formula & symmetry & theory & result \\
\hline
Ni₃Ge₄ & C2/m & r²SCAN & average Bader charge of Ni -0.22 e; average Bader charge of Ge 0.17 e \\
silver antimony selenide & R-3m & r²SCAN & average Bader charge of Ag 0.40 e; average Bader charge of Sb 0.99 e; average Bader charge of Se -0.69 e \\
Al₃Au₄CaSr₂ & P-4m2 & r²SCAN & average Bader charge of Sr 1.42 e; average Bader charge of Ca 1.31 e; average Bader charge of Au -1.96 e; average Bader charge of Al 1.23 e \\
Zr₆Ba₂PCl₁₇ & I4/m & r²SCAN+rVV10 & average Bader charge of Ba 1.65 e; average Bader charge of Zr 1.93 e; average Bader charge of P -2.43 e; average Bader charge of Cl -0.73 e \\